| crystal | space group | case | functional | lowest static frequency in the superlattice at 300 K by SCPH in a learned potential [cm⁻¹] | static frequency of the lowest optical mode at Γ, if it's polar, at 300 K by SCPH in a learned potential [cm⁻¹] | anharmonicity σ, with zero-point motion, at 300 K by SCPH in a learned potential | vibrational free energy at 300 K by SCPH in a learned potential [meV per atom] | anharmonicity σ, without zero-point motion, at 300 K by SCPH in a learned potential |
|---|---|---|---|---|---|---|---|---|
| Ga2Al4O9 | P-3c1, trigonal | temperature: 300 | PET-OMAD, anharmonic (SCPH), on a structure that the potential relaxed and DFT didn't | 112 | 112 | 0.20 | 67.4 | 0.18 |